Relaxed structures from a DFT study of an O vacancy near the interface of HfO2/SiO2 on Si0.75Ge0.25(001) strained to Si

They can include metastable forms and reference structures, such as a clean host or a free molecule. Learned potentials proposed many of the starting structures, and made any amorphous part.

A reaction's end (FGe22H5Hf33O129Si100), relaxed in r2SCAN:
290
Lattice="10.8885 0 0 0 10.8885 0 1.0626 -0.3853 38.1647" pbc="T T T"
O 2.845 2.766 0.085
O 8.314 8.135 0.132
Si 4.051 3.863 0.226
Si 9.478 9.271 0.203
Si 1.596 1.75 0.331
Si 2.001 7.057 0.295
Si 4.073 9.388 0.282
Si 7.207 6.98 0.404
Si 7.505 1.802 0.489
Si 9.146 3.571 0.488
Ge 2.83 0.056 1.542
Si 0.247 8.138 1.501
Si 8.517 0.051 1.638
Si 5.68 2.774 1.611
Si 3.072 5.506 1.641
Ge 5.591 8.18 1.633
Ge 8.306 5.389 1.735
Ge 0.069 2.753 1.769
Si 4.297 1.374 2.939
Ge 1.56 4.21 2.999
Si 9.812 6.789 2.963
Si 1.524 9.52 2.971
Ge 7.023 9.613 2.971
Si 6.919 4.09 3.137
Si 4.338 6.806 3.112
Si 9.768 1.292 3.178
Ge 8.406 8.159 4.348
Si 5.616 0.04 4.375
Ge 2.935 2.734 4.358
Si 8.348 2.712 4.431
Si 0.205 5.507 4.436
Si 2.914 8.198 4.372
Si 5.653 5.471 4.515
Si 0.262 10.841 4.47
Si 1.592 1.365 5.803
Si 6.978 1.365 5.757
Si 4.26 4.103 5.786
Si 9.738 4.095 5.781
Si 7.045 6.829 5.824
Si 1.569 6.851 5.759
Si 4.289 9.547 5.77
Si 9.745 9.517 5.775
Ge 8.361 0 7.137
Ge 5.612 2.715 7.147
Si 2.969 0.04 7.168
Si 0.213 2.729 7.159
Ge 2.909 5.478 7.164
Si 8.412 5.472 7.173
Ge 11.072 8.145 7.174
Si 5.661 8.192 7.166
Si 9.74 1.369 8.527
Ge 7.001 4.117 8.54
Si 4.32 6.816 8.546
Ge 1.572 9.565 8.545
Si 4.294 1.368 8.591
Si 1.547 4.098 8.551
Si 9.727 6.796 8.604
Si 7.016 9.531 8.562
Si 5.699 0.025 9.93
Si 11.04 0.003 9.913
Ge 8.359 2.696 9.949
Si 2.947 2.787 9.911
Si 5.636 5.465 9.946
Si 11.096 5.436 9.951
Ge 2.964 8.168 9.956
Si 8.365 8.181 9.95
Si 1.551 1.391 11.149
Si 9.7 4.104 11.291
Si 1.564 6.791 11.324
Si 6.99 6.821 11.294
Si 4.382 9.556 11.279
Si 7.007 1.337 11.4
Si 4.317 4.108 11.361
Si 9.701 9.546 11.357
Ge 2.974 0.096 12.505
Ge 11.044 2.651 12.565
Si 2.978 5.52 12.707
Ge 8.338 5.467 12.706
Ge 5.682 8.184 12.745
Si 11.101 8.17 12.671
Si 8.339 -0.025 12.81
Si 5.667 2.722 12.769
Ge 1.565 4.058 13.894
Si 1.666 9.57 13.855
Si 4.292 1.323 14.081
Si 9.76 1.312 14.105
Si 9.747 6.854 14.079
Si 6.977 4.098 14.18
Si 4.237 6.906 14.181
Ge 7.032 9.512 14.349
Si 2.627 2.468 15.234
Si 10.948 5.24 15.236
Si 0.558 0.12 15.281
Si 8.722 3.006 15.348
Si 3.266 8.754 15.37
Si 5.055 10.407 15.404
Si 5.825 5.756 15.457
Si 8.246 7.824 15.63
O 1.597 1.299 15.735
O 9.837 4.136 15.807
O 7.058 6.737 15.9
H 0.811 5.856 16.352
O 3.015 3.29 16.574
O 11.206 10.066 16.601
H 5.3 -0.049 16.811
O 8.273 2.308 16.783
O 5.069 5.415 16.863
O 2.529 8.617 16.863
O 8.888 8.076 17.125
H 9.56 1.455 17.289
Si 1.273 9.296 17.673
F 10.352 1.331 17.795
Si 2.514 3.366 18.113
O 6.527 3.667 18.073
O 9.924 5.856 18.147
O 0.969 3.94 18.191
Si 8.01 2.993 18.281
Si 5.266 4.678 18.282
Si 9.768 7.459 18.352
O 11.23 8.157 18.361
O 2.635 1.889 18.736
Si 10.307 4.353 18.695
O 3.776 4.2 18.769
O 1.871 10.259 18.833
O 7.645 1.751 19.258
O 5.837 5.63 19.467
Si 2.041 0.743 19.691
O 9 7.741 19.782
O 6.662 10.218 20.128
O 0.594 1.308 20.163
O 10.516 4.505 20.29
Si 7.568 0.663 20.448
O 9.13 0.247 20.668
O 2.951 0.542 21.015
Si 6.338 5.215 20.957
O 7.782 4.533 21.187
Si 10.39 1.028 21.279
Si 9.183 7.988 21.378
Hf 6.003 8.868 21.413
O 5.261 4.159 21.595
O 6.368 6.683 21.67
O 7.083 1.288 21.848
O 3.246 5.765 21.81
O 10.359 8.932 21.764
Hf 9.654 4.437 21.993
O 4.175 8.241 22.041
O 9.999 2.395 22.138
O 9.288 6.566 22.218
O 7.836 8.591 22.177
O 2.824 3.143 22.31
Si 3.863 4.365 22.344
O 1.567 7.715 22.285
O 11.038 0.261 22.548
Si 3.027 7.197 22.514
O 5.417 10.28 22.726
Hf 3.122 1.035 22.93
O 11.262 4.814 23.278
Hf 0.695 9.223 23.289
O 2.59 9.955 23.443
Hf 7.547 6.642 23.486
Hf 6.564 0.862 23.711
O 4.871 1.95 23.742
O 1.574 1.814 23.898
O 3.812 4.597 24.002
O 6.446 5.007 23.97
O 8.829 4.858 24.107
Hf 10.418 1.526 24.165
O 8.394 1.972 24.216
O 3.343 7.206 24.191
O 5.872 7.609 24.232
Hf 1.818 3.829 24.32
Hf 4.44 9.188 24.275
O 11.452 7.815 24.81
Hf 10.407 6.024 24.879
O 8.717 7.449 24.936
O 10.631 10.578 24.919
Hf 5.019 5.913 25.143
O 6.206 10.145 25.053
O 3.699 0.332 25.225
Hf 7.478 3.608 25.184
O 10.982 3.083 25.424
O 1.361 5.477 25.609
O 6.545 1.672 25.715
Hf 4.51 2.19 25.881
O 2.691 3.015 26.055
O 5.563 4.008 26.089
Hf 2.14 7.309 26.163
O 3.698 8.764 26.174
O 6.691 6.253 26.483
O 3.738 6.017 26.666
O 8.58 9.76 26.686
O 9.772 5.986 26.759
Hf 6.795 -0.256 26.921
Hf 8.283 7.575 26.933
O 1.441 0.766 27.017
O 1.267 9.107 27.029
Hf 10.501 10.401 26.96
O 7.979 3.747 27.072
Hf 3.004 10.461 27.059
O 9.91 1.441 27.184
Hf 0.929 2.707 27.315
O 4.671 0.881 27.517
O 6.472 8.802 27.712
Hf 6.496 4.907 28.057
O 1.92 6.885 28.225
O 9.962 7.94 28.169
O 7.253 1.121 28.351
O 10.377 3.903 28.358
Hf 8.865 2.482 28.536
O 2.23 3.778 28.48
O 4.891 3.658 28.617
Hf 3.362 5.461 28.65
O 8.012 6.164 28.707
Hf 9.944 5.846 28.901
O 5.208 6.377 29.006
O 2.761 9.7 29.023
O 10.606 10.322 29.044
Hf 0.823 8.5 29.137
Hf 5.584 1.869 29.362
O 0.911 1.858 29.512
Hf 5.753 8.317 29.548
O 7.288 3.457 29.563
O 5.396 10.469 29.817
O 3.717 1.493 30.059
O 11.05 6.929 30.271
O 9.265 1.867 30.431
Hf 2.347 2.957 30.36
O 2.889 5.104 30.538
O 7.371 8.193 30.524
Hf 10.889 0.479 30.748
Hf 3.591 10.346 30.677
O 9.527 4.652 30.892
O 4.39 8.455 31.048
O 0.917 9.349 31.047
O 5.841 2.491 31.397
Hf 7.918 3.23 31.551
O 1.937 0.844 31.763
O 1.045 3.674 31.813
Si 10.565 4.49 32.111
Si 7.699 8.394 32.093
O 3.494 3.37 32.227
O 7.062 4.917 32.226
Hf 11.152 7.857 32.299
O 9.87 0.08 32.438
O 2.381 7.2 32.42
O 9.16 7.834 32.361
O 7.449 9.941 32.466
Hf 2.501 5.171 32.616
Si 4.823 2.59 32.672
O 7.795 1.694 32.789
O 11.222 5.801 32.777
O 6.488 7.579 32.91
O 3.205 9.825 32.86
O 4.252 1.107 33.048
Si 8.395 0.233 33.079
Si 2.741 0.463 33.15
O 4.713 5.93 33.096
Hf 4.043 7.938 33.118
O 9.743 3.573 33.211
Si 6.363 5.925 33.242
O 5.432 3.31 34.004
O 11.189 8.708 34.091
O 1.916 0.767 34.468
O 2.426 5.175 34.578
O 8.249 0.047 34.703
O 7.175 5.826 34.656
Si 9.967 3.42 34.872
O 3.405 7.589 34.975
O 11.495 2.872 35.209
O 8.777 2.49 35.414
O 9.627 4.899 35.415
O 9.249 7.456 35.397
O 3.476 2.534 35.483
Si 5.104 2.786 35.531
Si 10.748 8.123 35.521
Si 1.945 1.952 35.585
Si 8.478 6.046 35.612
Si 2.428 6.427 35.6
Si 7.793 1.224 35.711
O 6.181 1.552 35.666
O 11.809 6.958 35.883
O 5.441 3.78 36.783
O 10.809 9.198 36.77
O 1.851 1.264 37.049
O 2.839 5.852 37.069
O 7.866 5.97 37.115
O 8.117 0.759 37.216
H 5.79 9.575 37.24
H 10.71 3.623 37.337
O 4.022 7.905 37.971

A reaction's end (FGe22H5Hf33O129Si100), relaxed in r2SCAN:
290
Lattice="10.8885 0 0 0 10.8885 0 1.0626 -0.3853 38.1647" pbc="T T T"
O 2.844 2.772 0.088
O 8.312 8.142 0.131
Si 4.053 3.867 0.221
Si 9.48 9.275 0.195
Si 1.597 1.753 0.331
Si 2.004 7.064 0.292
Si 4.074 9.397 0.278
Si 7.208 6.984 0.398
Si 7.508 1.807 0.486
Si 9.148 3.578 0.484
Ge 2.832 0.063 1.543
Si 0.248 8.145 1.496
Si 8.522 0.057 1.634
Si 5.682 2.781 1.607
Si 3.077 5.514 1.637
Ge 5.592 8.187 1.627
Ge 8.308 5.396 1.732
Ge 0.07 2.761 1.766
Si 4.299 1.384 2.937
Ge 1.562 4.221 2.994
Si 9.812 6.798 2.959
Si 1.523 9.529 2.968
Ge 7.024 9.622 2.965
Si 6.92 4.099 3.133
Si 4.339 6.815 3.109
Si 9.769 1.301 3.176
Ge 8.406 8.169 4.344
Si 5.618 0.05 4.371
Ge 2.936 2.746 4.354
Si 8.349 2.723 4.428
Si 0.206 5.518 4.432
Si 2.915 8.209 4.368
Si 0.262 -0.037 4.468
Si 5.655 5.481 4.512
Si 1.592 1.378 5.8
Si 6.977 1.378 5.754
Si 4.261 4.115 5.783
Si 9.739 4.108 5.777
Si 7.045 6.841 5.821
Si 1.569 6.864 5.755
Si 9.743 9.529 5.772
Si 4.288 9.559 5.766
Ge 8.359 0.014 7.135
Ge 5.612 2.728 7.145
Si 2.969 0.055 7.163
Si 0.213 2.745 7.156
Ge 2.909 5.492 7.159
Si 8.414 5.486 7.169
Si 5.66 8.206 7.162
Ge 11.071 8.159 7.17
Si 9.738 1.385 8.522
Si 1.547 4.116 8.547
Ge 7.002 4.132 8.535
Si 4.319 6.832 8.542
Ge 1.57 9.583 8.54
Si 4.292 1.382 8.589
Si 9.725 6.812 8.601
Si 7.01 9.548 8.56
Si 5.691 0.038 9.933
Si 11.038 0.022 9.91
Ge 8.357 2.712 9.946
Si 2.947 2.805 9.908
Si 5.637 5.481 9.939
Si 11.098 5.456 9.948
Ge 2.962 8.188 9.95
Si 8.363 8.2 9.946
Si 1.546 1.413 11.146
Si 9.702 4.121 11.283
Si 1.562 6.819 11.322
Si 6.986 6.842 11.288
Si 4.369 9.572 11.287
Si 7.001 1.355 11.396
Si 4.318 4.126 11.355
Si 9.695 9.569 11.352
Ge 2.957 0.118 12.51
Ge 11.041 2.671 12.566
Si 2.983 5.545 12.694
Ge 8.341 5.488 12.689
Ge 5.676 8.198 12.747
Si 11.096 8.199 12.67
Si 8.333 -0.004 12.808
Si 5.664 2.739 12.767
Ge 1.568 4.092 13.879
Si 1.646 9.601 13.874
Si 4.285 1.34 14.081
Si 9.751 1.334 14.104
Si 9.741 6.876 14.068
Si 7.004 4.105 14.161
Si 4.234 6.915 14.189
Ge 7.022 9.533 14.346
Si 2.623 2.505 15.223
Si 10.957 5.274 15.225
Si 0.536 0.168 15.303
Si 8.744 3.024 15.366
Si 5.846 5.751 15.431
Si 3.257 8.774 15.357
Si 5.048 10.426 15.409
Si 8.236 7.843 15.616
O 1.557 1.374 15.737
O 9.861 4.162 15.797
O 7.051 6.752 15.899
H 0.822 5.894 16.338
O 3.03 3.307 16.576
O 11.179 10.228 16.704
H 5.291 -0.033 16.815
O 8.273 2.38 16.79
O 2.471 8.643 16.822
O 5.135 5.346 16.857
O 8.888 8.091 17.104
Si 1.26 9.336 17.677
Si 2.509 3.357 18.108
O 9.933 5.878 18.139
O 0.973 3.942 18.188
Si 8.114 2.992 18.295
O 6.578 3.649 18.254
Si 5.276 4.588 18.254
Si 9.762 7.481 18.339
O 11.215 8.192 18.343
O 2.607 1.884 18.731
Si 10.32 4.384 18.706
O 3.796 4.17 18.774
O 1.916 10.239 18.845
O 7.856 1.769 19.301
O 5.812 5.634 19.481
H 5.545 6.647 19.479
F 5.312 7.989 19.564
Si 2.01 0.735 19.687
O 8.991 7.763 19.759
O 11.385 1.241 20.042
O 6.636 10.367 20.152
O 10.537 4.546 20.297
Si 7.59 0.731 20.509
O 9.102 0.205 20.82
O 2.881 0.564 21.027
O 7.794 4.437 21.133
Si 6.359 5.118 21.054
Si 10.406 1.007 21.285
Hf 5.912 8.89 21.255
Si 9.12 7.983 21.366
O 5.226 4.074 21.551
O 6.331 6.581 21.708
O 3.297 5.772 21.806
O 10.292 8.898 21.837
O 7.069 1.422 21.862
Hf 9.677 4.437 22.008
O 10.056 2.394 22.13
O 7.732 8.559 22.086
O 9.219 6.542 22.174
O 4.205 8.248 22.2
O 2.785 3.141 22.306
Si 3.845 4.34 22.343
O 1.587 7.713 22.276
O 11.125 0.258 22.521
Si 3.035 7.179 22.556
O 5.275 10.394 22.685
Hf 3.145 0.985 22.952
O 11.274 4.819 23.277
Hf 0.689 9.202 23.301
Hf 7.525 6.652 23.502
O 2.57 9.942 23.488
Hf 6.516 0.875 23.679
O 4.849 2.002 23.762
O 1.605 1.792 23.94
O 3.814 4.578 23.995
O 6.453 4.983 23.956
O 8.836 4.851 24.094
Hf 10.439 1.512 24.159
O 8.417 1.964 24.216
O 3.325 7.152 24.227
Hf 4.469 9.175 24.246
Hf 1.824 3.807 24.327
O 5.873 7.577 24.289
O 11.458 7.788 24.815
Hf 10.411 6.004 24.898
O 8.732 7.439 24.938
O 10.625 10.558 24.902
O 6.254 10.118 24.988
O 3.739 0.326 25.226
Hf 7.495 3.586 25.176
Hf 5.02 5.881 25.153
O 10.98 3.074 25.42
O 1.361 5.455 25.627
O 6.545 1.649 25.697
Hf 4.513 2.189 25.895
O 2.694 3.015 26.071
O 5.578 3.991 26.088
Hf 2.154 7.292 26.161
O 3.701 8.754 26.159
O 6.709 6.223 26.486
O 3.749 5.994 26.678
O 8.592 9.738 26.684
O 9.762 5.96 26.767
Hf 6.809 -0.27 26.874
Hf 8.287 7.557 26.936
O 1.449 0.751 26.999
O 1.271 9.089 27.025
Hf 3.016 10.442 27.046
Hf 10.513 10.386 26.951
O 7.984 3.718 27.07
O 9.921 1.423 27.177
Hf 0.934 2.692 27.318
O 4.679 0.861 27.522
O 6.467 8.798 27.696
Hf 6.503 4.883 28.059
O 1.939 6.876 28.233
O 9.967 7.912 28.171
O 7.258 1.091 28.33
O 10.376 3.88 28.361
Hf 8.866 2.453 28.529
O 2.226 3.768 28.491
O 4.896 3.63 28.608
Hf 3.37 5.447 28.658
O 8.013 6.142 28.719
Hf 9.943 5.823 28.909
O 5.219 6.361 29.008
O 2.769 9.688 29.014
O 10.611 10.303 29.035
Hf 0.83 8.48 29.13
Hf 5.59 1.833 29.355
O 0.918 1.836 29.509
Hf 5.756 8.31 29.535
O 7.291 3.427 29.559
O 5.4 10.46 29.829
O 3.719 1.476 30.059
O 11.058 6.909 30.271
O 9.267 1.843 30.428
Hf 2.351 2.939 30.362
O 2.904 5.084 30.547
O 7.374 8.194 30.513
Hf 10.893 0.46 30.742
Hf 3.588 10.33 30.673
O 9.53 4.634 30.894
O 4.392 8.438 31.039
O 0.926 9.332 31.04
O 5.844 2.47 31.395
Hf 7.92 3.209 31.546
O 1.94 0.827 31.764
O 1.047 3.659 31.813
Si 10.568 4.475 32.113
Si 7.703 8.38 32.083
O 3.494 3.348 32.235
O 7.066 4.896 32.224
Hf 11.158 7.839 32.291
O 9.876 0.062 32.436
O 2.384 7.181 32.417
O 9.164 7.818 32.35
O 7.454 9.924 32.472
Hf 2.505 5.153 32.618
Si 4.827 2.569 32.67
O 7.803 1.678 32.79
O 11.224 5.785 32.78
O 6.493 7.561 32.896
O 3.206 9.808 32.858
Si 8.403 0.217 33.08
Si 2.744 0.446 33.15
O 4.257 1.089 33.053
O 4.718 5.913 33.096
Hf 4.048 7.922 33.107
O 9.748 3.559 33.214
Si 6.368 5.909 33.236
O 5.437 3.293 34.002
O 11.192 8.696 34.083
O 1.921 0.754 34.469
O 2.43 5.165 34.583
O 8.257 0.037 34.706
O 7.181 5.816 34.65
Si 9.97 3.41 34.873
O 3.412 7.581 34.97
O 11.499 2.861 35.212
O 8.78 2.482 35.418
O 9.63 4.89 35.417
O 9.255 7.447 35.394
O 3.481 2.522 35.486
Si 5.108 2.775 35.528
Si 10.754 8.116 35.514
Si 1.949 1.941 35.583
Si 8.483 6.038 35.607
Si 2.434 6.422 35.596
Si 7.798 1.214 35.711
O 6.186 1.542 35.67
O 11.816 6.955 35.884
O 5.444 3.774 36.778
O 10.811 9.196 36.762
O 1.853 1.258 37.051
O 2.846 5.854 37.069
O 7.869 5.97 37.112
O 8.12 0.753 37.218
H 5.79 9.586 37.238
H 10.716 3.631 37.335
O 4.021 7.915 37.969

A reaction's end (FGe22H5Hf33O129Si100), relaxed in r2SCAN:
290
Lattice="10.8885 0 0 0 10.8885 0 1.0626 -0.3853 38.1647" pbc="T T T"
O 2.842 2.77 0.085
O 8.309 8.14 0.131
Si 4.048 3.867 0.225
Si 9.476 9.275 0.201
Si 1.593 1.753 0.33
Si 1.998 7.061 0.294
Si 4.069 9.393 0.28
Si 7.204 6.984 0.402
Si 7.502 1.806 0.488
Si 9.143 3.575 0.486
Ge 2.826 0.06 1.541
Si 0.243 8.141 1.499
Si 8.514 0.056 1.636
Si 5.677 2.778 1.609
Si 3.07 5.51 1.64
Ge 5.587 8.184 1.631
Ge 8.302 5.393 1.733
Ge 0.066 2.758 1.767
Si 4.294 1.379 2.937
Ge 1.556 4.215 2.997
Si 9.808 6.793 2.961
Si 1.519 9.524 2.969
Ge 7.019 9.618 2.969
Si 6.915 4.095 3.134
Si 4.334 6.81 3.111
Si 9.764 1.297 3.176
Ge 8.401 8.163 4.346
Si 5.612 0.045 4.372
Ge 2.931 2.739 4.356
Si 8.343 2.717 4.428
Si 0.201 5.511 4.434
Si 2.91 8.203 4.37
Si 0.257 -0.044 4.468
Si 5.649 5.475 4.513
Si 1.588 1.369 5.801
Si 6.972 1.372 5.754
Si 4.256 4.107 5.784
Si 9.733 4.1 5.778
Si 7.041 6.833 5.822
Si 1.564 6.856 5.756
Si 9.739 9.521 5.774
Si 4.284 9.551 5.767
Ge 8.354 0.007 7.134
Ge 5.606 2.719 7.146
Si 2.965 0.044 7.166
Si 0.208 2.733 7.154
Ge 2.904 5.483 7.16
Si 8.408 5.476 7.17
Si 5.655 8.197 7.162
Ge 11.066 8.15 7.171
Si 9.736 1.373 8.523
Si 1.542 4.102 8.545
Ge 6.997 4.121 8.537
Si 4.314 6.822 8.542
Ge 1.567 9.57 8.543
Si 4.288 1.371 8.591
Si 9.722 6.801 8.601
Si 7.007 9.539 8.557
Si 5.689 0.026 9.934
Si 11.036 0.007 9.911
Ge 8.355 2.699 9.944
Si 2.94 2.792 9.908
Si 11.093 5.44 9.945
Si 5.63 5.47 9.94
Si 8.358 8.192 9.941
Ge 2.958 8.174 9.954
Si 1.54 1.4 11.148
Si 9.696 4.111 11.283
Si 1.561 6.795 11.321
Si 6.98 6.838 11.28
Si 4.367 9.561 11.289
Si 7.003 1.339 11.394
Si 4.31 4.113 11.354
Si 9.694 9.551 11.354
Ge 2.958 0.11 12.514
Ge 11.033 2.657 12.566
Si 2.975 5.525 12.704
Ge 8.333 5.486 12.678
Si 11.089 8.167 12.667
Si 8.335 -0.022 12.81
Si 5.667 2.73 12.754
Ge 5.672 8.183 12.751
Ge 1.561 4.065 13.888
Si 1.661 9.552 13.858
Si 4.298 1.334 14.078
Si 9.75 1.317 14.109
Si 6.996 4.109 14.138
Si 9.739 6.847 14.076
Si 4.24 6.89 14.196
Ge 7.029 9.512 14.349
Si 2.637 2.486 15.228
Si 10.941 5.234 15.237
Si 0.563 0.136 15.255
Si 8.707 3.011 15.349
Si 3.273 8.757 15.357
Si 5.056 10.415 15.402
Si 5.838 5.727 15.46
Si 8.239 7.818 15.627
O 1.606 1.307 15.708
O 9.839 4.127 15.809
O 7.053 6.732 15.903
H 0.805 5.86 16.346
O 3.011 3.289 16.58
O 8.088 2.398 16.715
O 11.186 10.211 16.703
H 5.291 -0.048 16.813
O 2.491 8.65 16.837
O 5.11 5.346 16.867
O 8.89 8.074 17.119
H 10.502 0.503 17.529
Si 1.278 9.31 17.698
F 10.262 1.376 17.818
Si 2.503 3.366 18.117
O 9.922 5.846 18.143
O 0.955 3.921 18.184
Si 7.998 2.932 18.255
O 6.505 3.637 18.25
Si 5.26 4.667 18.323
Si 9.761 7.444 18.349
O 11.216 8.171 18.341
O 2.635 1.883 18.736
Si 10.281 4.323 18.679
O 3.751 4.213 18.781
O 1.882 10.251 18.867
O 7.672 1.671 19.22
O 5.794 5.676 19.484
Si 2.061 0.749 19.715
O 9.007 7.733 19.784
O 6.676 10.179 20.127
O 0.606 1.296 20.178
O 10.499 4.485 20.277
Si 7.583 0.626 20.436
O 9.148 0.218 20.674
O 2.976 0.545 21.029
Si 6.332 5.222 20.954
O 7.778 4.545 21.189
Si 10.394 1.017 21.288
Si 9.192 7.98 21.382
Hf 6.009 8.85 21.424
O 5.263 4.157 21.594
O 6.37 6.682 21.684
O 7.096 1.261 21.835
O 3.245 5.758 21.817
O 10.371 8.923 21.759
Hf 9.653 4.43 21.985
O 4.174 8.235 22.049
O 9.999 2.385 22.14
O 9.299 6.559 22.222
O 7.848 8.582 22.184
O 2.828 3.136 22.318
Si 3.867 4.359 22.348
O 1.569 7.705 22.293
Si 3.029 7.189 22.521
O 11.042 0.254 22.558
O 5.42 10.273 22.728
Hf 3.129 1.031 22.95
O 11.262 4.805 23.277
Hf 0.697 9.216 23.294
O 2.591 9.948 23.449
Hf 7.555 6.631 23.489
Hf 6.57 0.858 23.703
O 4.881 1.95 23.741
O 1.575 1.811 23.905
O 3.817 4.591 24.006
O 6.448 5 23.976
O 8.83 4.853 24.11
Hf 10.419 1.523 24.17
O 8.395 1.969 24.213
O 3.347 7.199 24.198
O 5.877 7.604 24.235
Hf 1.82 3.827 24.321
Hf 4.446 9.181 24.275
O 11.454 7.811 24.815
Hf 10.411 6.018 24.879
O 8.721 7.445 24.937
O 10.631 10.574 24.924
Hf 5.023 5.91 25.146
O 6.208 10.145 25.052
O 3.699 0.336 25.22
Hf 7.481 3.603 25.186
O 10.984 3.083 25.427
O 1.365 5.475 25.608
O 6.55 1.669 25.715
Hf 4.516 2.191 25.882
O 2.694 3.012 26.057
O 5.567 4.006 26.096
Hf 2.143 7.307 26.166
O 3.699 8.765 26.174
O 6.694 6.252 26.486
O 3.742 6.016 26.67
O 8.581 9.758 26.687
O 9.776 5.984 26.76
Hf 6.797 -0.255 26.92
Hf 8.286 7.574 26.933
O 1.441 0.764 27.017
O 1.27 9.106 27.03
Hf 10.502 10.397 26.963
O 7.982 3.745 27.074
Hf 3.006 10.462 27.057
O 9.91 1.439 27.185
Hf 0.932 2.706 27.317
O 4.672 0.881 27.516
O 6.471 8.803 27.712
Hf 6.499 4.907 28.06
O 1.922 6.884 28.227
O 9.967 7.941 28.167
O 7.254 1.121 28.352
O 10.379 3.902 28.36
Hf 8.867 2.48 28.537
O 2.232 3.777 28.481
O 4.893 3.659 28.621
Hf 3.366 5.46 28.652
O 8.017 6.163 28.709
Hf 9.948 5.845 28.901
O 5.211 6.378 29.008
O 2.764 9.701 29.022
O 10.608 10.321 29.047
Hf 0.827 8.5 29.137
Hf 5.585 1.868 29.364
O 0.912 1.857 29.512
Hf 5.753 8.319 29.547
O 7.29 3.456 29.564
O 5.396 10.471 29.82
O 3.717 1.493 30.059
O 11.051 6.931 30.272
O 9.267 1.867 30.433
Hf 2.347 2.957 30.361
O 2.889 5.105 30.54
O 7.372 8.196 30.523
Hf 10.891 0.48 30.75
Hf 3.59 10.347 30.677
O 9.529 4.653 30.893
O 4.389 8.456 31.048
O 0.923 9.35 31.048
O 5.842 2.491 31.398
Hf 7.92 3.231 31.552
O 1.938 0.846 31.764
O 1.045 3.675 31.815
Si 10.566 4.492 32.111
Si 7.699 8.395 32.092
O 3.494 3.371 32.228
O 7.062 4.918 32.225
Hf 11.153 7.858 32.298
O 9.87 0.079 32.439
O 2.381 7.201 32.42
O 9.161 7.836 32.361
O 7.449 9.942 32.466
Hf 2.502 5.173 32.616
Si 4.823 2.591 32.672
O 7.797 1.695 32.79
O 11.222 5.803 32.778
O 6.488 7.58 32.908
O 3.206 9.827 32.861
Si 8.396 0.234 33.079
O 4.253 1.11 33.05
O 4.713 5.932 33.095
Hf 4.043 7.94 33.117
Si 2.742 0.465 33.151
O 9.743 3.575 33.211
Si 6.362 5.927 33.24
O 5.432 3.313 34.004
O 11.189 8.71 34.09
O 1.915 0.769 34.468
O 2.425 5.177 34.579
O 8.248 0.049 34.703
O 7.174 5.827 34.654
Si 9.965 3.422 34.872
O 3.405 7.591 34.975
O 11.494 2.874 35.209
O 8.775 2.493 35.414
O 9.626 4.902 35.416
O 9.249 7.458 35.396
O 3.475 2.536 35.483
Si 5.103 2.789 35.53
Si 10.748 8.126 35.52
Si 1.944 1.954 35.584
Si 8.477 6.049 35.611
Si 2.427 6.429 35.599
Si 7.791 1.226 35.711
O 6.179 1.555 35.666
O 11.809 6.961 35.883
O 5.438 3.784 36.783
O 10.807 9.202 36.769
O 1.848 1.266 37.049
O 2.837 5.855 37.069
O 7.864 5.974 37.113
O 8.114 0.761 37.215
H 5.786 9.581 37.239
H 10.707 3.628 37.335
O 4.017 7.91 37.97
